Calculated properties

H–I pair (neutral atoms, isolated), lowest electronic state found, spin-unrestricted
functional: scalar-relativistic r2SCAN
expectation value of S² (0.6 Å apart): 0.00
expectation value of S² (0.7 Å apart): 0.00
expectation value of S² (0.8 Å apart): 0.00
expectation value of S² (0.9 Å apart): 0.00
expectation value of S² (1 Å apart): 0.00
expectation value of S² (1.1 Å apart): 0.00

bixbyite Sc2O3, H interstitial, charge +1, C1 symmetry, local vibrational mode: the 2nd highest of 3, a bend or wag of H across its bond to O
functional: RPBE at r2SCAN's lattice
harmonic wavenumber: 1095 cm-1

(2×1)-reconstructed Si0.5Ge0.5(100) with each dimer atom capped by a single H, Si atom (in SiH2; bonded to 2 H, and to Si and Ge of the surface) of reacted SiH2 (inserted into a surface Ge-Si bond), coverage 0.82 per nm²
functional: r2SCAN on r2SCAN+rVV10 geometries
remark: one random arrangement of the alloy; other products may be lower
Bader charge of Si (ground state): 1.37 e
Bader charge of Si (with the core hole, counting its charge): 0.24 e
adsorbate's gain of Bader electrons with the core hole (which overstates the charge transfer): 1.34

SiCl4 adsorbate on a hydroxylated α-Al2O3(0001) surface with a bridging OH coverage of 15.3 per nm², coverage 0.73 per nm², intact
functional: r2SCAN+rVV10
net Bader charge on the adsorbate: 0.01 e
vacuum level shift on adsorption: -0.01 eV

Mo2N (space group I41/amd), diffusion of interstitial Cu
functional: DFT (r2SCAN)
Bader charge of Cu (at the transition state): -0.26 e
magnetic moment of Cu (at the transition state): 0.0 μB
relaxation volume (at the transition state): 15.9 Å³
shortest Cu-Mo distance (at the transition state): 2.16 Å
shortest Cu-N distance (at the transition state): 2.54 Å

α-cristobalite SiO2(101) with 4.9 single silanols per nm², band of the antisymmetric Mo-Cl stretch of Cl bonded to Mo (the higher in wavenumber of 2 such; one mode per cell) at the reacting site before the step O-MoCl4* + NH3 → O-MoCl3(NH2)* + HCl (earlier: MoCl5 binds at O-H and loses Cl as HCl), 1.6 nm² cell
functional: r2SCAN+rVV10
remark: not checked against measurements
infrared intensity (per cell, field normal to the surface): 0.3 km/mol

a-Ga-Zn-O (cation ratio Ga:Zn = 2:1), O atom (bonded to 1 Ga and 2 Zn; 3.32 Å from the defect) at an O vacancy (charge 0; the missing O was bonded to 2 Ga and 1 Zn; nearest metals Ga at 1.5 Å, Ga at 1.7 Å, Zn at 2.2 Å, Ga at 3.2 Å and Ga at 3.3 Å)
functional: DFT (r2SCAN)
remark: not checked against measurements; a learned potential made the glass; with the core hole its sign may differ
initial-state O 1s binding-energy shift (relative to its element's mean in the defect-free film): -0.40 eV
initial-state O 1s binding-energy shift (relative to the same atom without the defect): 0.11 eV

amorphous phase of InGaZnO4 (270 K/ps quench), Zn atom (neighbours O at 1.92, 2.02, 2.02 and 2.10 Å; nearest metal Zn at 2.79 Å; 4.15 Å from the defect) at interstitial H (charge 0; as H on metal; nearest metals Zn at 1.7 Å, Ga at 2.4 Å, Zn at 2.5 Å, Ga at 2.8 Å and In at 3.0 Å)
functional: HSE06 on r2SCAN geometries
remark: a learned potential made the glass; the structure isn't a minimum in HSE06; the isotropic part lacks core polarization; this form is never the stable one in HSE06
isotropic ⁶⁷Zn hyperfine coupling: -3.8 MHz
principal ⁶⁷Zn hyperfine value (smallest in size): -2.0 MHz
principal ⁶⁷Zn hyperfine value (middle in size): -4.4 MHz
principal ⁶⁷Zn hyperfine value (largest in size): -4.9 MHz

polar Pca2₁ Hf0.5Zr0.5O2 containing Ca on 3.12% of cation sites together with compensating O-site vacancies on 1.56% of O sites, clamped to the polar phase's (001) plane at +1% biaxial strain, in its own lowest orientation, one quasi-random Zr16Hf15CaO63 cell
functional: DFT-LDA
remark: not checked against measurements
shortest edge of the pseudocubic cell: 4.975 Å
middle edge of the pseudocubic cell: 5.051 Å
longest edge of the pseudocubic cell: 5.251 Å

amorphous Si3N4 with 4.3 NH2 and 4.3 NH per nm², WF6 adsorbed on a full inhibitor layer of acetic acid (bound by AcOH + NH2* → C2H3O2* + NH3; 4.3 per nm²), less one molecule per cell,, 1.16 nm² cell
functional: r2SCAN+rVV10
remark: not checked against measurements; one patch of a glass that a learned potential made; the slab has a lower form
molecular adsorption energy (negative if bound): -0.84 eV

amorphous In-Ga oxide (In:Ga = 1:5), O atom (bonded to 3 In and 1 Ga; 2.87 Å from the defect) at an O vacancy (charge 0; the missing O was bonded to 2 In and 2 Ga; nearest metals In at 2.0 Å, In at 2.0 Å, Ga at 2.1 Å, Ga at 2.5 Å and Ga at 3.1 Å)
functional: DFT (r2SCAN)
remark: such values missed their lab check; a learned potential made the glass
quadrupole coupling C_Q of ¹⁷O: 2.51 MHz
field-gradient asymmetry η: 0.46

wurtzite AlN with Dy on 16.7% of the cation sites, stress-free, one quasi-random Al40Dy8N48 cell, uniform polarization reversal through the layered hexagonal structure
functional: r2SCAN+rVV10
remark: this method missed its lab check; real films switch at far lower fields
intrinsic coercive field from the path's steepest slope (forward): 28.5 MV/cm
intrinsic coercive field from the path's steepest slope (backward): 28.1 MV/cm